tavorite LiFeSO4F (space group P-1), neutral Va_{Fe} center (site 1 of 2), 32-atom cell, μ_i = μ_i(pure element) by WC (remark: doubtful: it includes the strain energy of another functional's geometry) -> E_f 0.16 eV
tetragonal Fe4 Ge2 Hf1 (space group P42/mnm), neutral Hf_{Fe} center, 28-atom cell, μ_i = μ_i(pure element) by r2SCAN+rVV10 (remark: doubtful: it includes the strain energy of another functional's geometry) -> E_f 0.14 eV
monoclinic Pb1 Se5 Sn4 (space group C2/m), neutral Pb_{Se} center (next to 2 Pb and 4 Sn), 30-atom cell, μ_i = μ_i(pure element) by PET-MAD-S 1.6 (machine-learned potential) -> E_f 2.23 eV
Ti3MoNi2 (space group P4/mmm), neutral Ti vacancy (next to 4 Mo, 4 Ni and 6 Ti), 24-atom cell, from the pure elements by HSE06 hybrid DFT (remark: doubtful: it includes the strain energy of another functional's geometry) -> E_f 3.01 eV
YSc2GaN (space group P4/mmm), neutral O interstitial, 30-atom cell, from the pure elements by DFT (PBEsol) -> E_f -4.21 eV
rhombohedral Rh3 Si1 Zr2 (space group R-3m), neutral Si_{Rh} center, 24-atom cell, μ_i = μ_i(pure element) by r2SCAN meta-GGA -> E_f 0.55 eV
HfTi3Ni3Si5 (space group Pm), neutral Si-on-Ti antisite (next to 3 Ni, 7 Si and 2 Ti), 24-atom cell, from the pure elements by DFT (PBEsol) (remark: doubtful: a reported test of magnetic order or of stability may not show what is said of it) -> E_f 0.02 eV
tetragonal Br1 Cs1 O4 (space group I41/amd), neutral Va_{O} center, 24-atom cell, μ_i = μ_i(pure element) by DFT-LDA (remark: doubtful: it includes the strain energy of another functional's geometry) -> E_f -0.25 eV
hexagonal Al1 B1 Ni3 Y1 (space group P6/mmm), neutral Va_{Ni} center, 36-atom cell, μ_i = μ_i(pure element) by DFT (PBEsol) -> E_f 2.14 eV
orthorhombic Ag1 Ba2 Zn3 (space group Fmmm), neutral Zn_{i} center, 24-atom cell, μ_i = μ_i(pure element) by r2SCAN meta-GGA (remark: doubtful: it includes the strain energy of another functional's geometry) -> E_f 1.05 eV
monoclinic As2 Ga6 P1 Sb3 (space group Cm), neutral Sb_{i} center, 36-atom cell, μ_i = μ_i(pure element) by HSE06 hybrid DFT (remark: doubtful: it includes the strain energy of another functional's geometry) -> E_f 3.90 eV
monoclinic Cd3 Hg3 S2 Te4 (space group Pm), neutral Cu_{i} center, 24-atom cell, μ_i = μ_i(pure element) by DFT-LDA (remark: doubtful: it includes the strain energy of another functional's geometry) -> E_f 0.97 eV